Simulation summary

compound & symmetry & functional & DOS at E$_{F}$ with SOC [per eV per atom] \\
\hline
orthorhombic TaAlGe & Fdd2, #43 & r2SCAN & 0.27 \\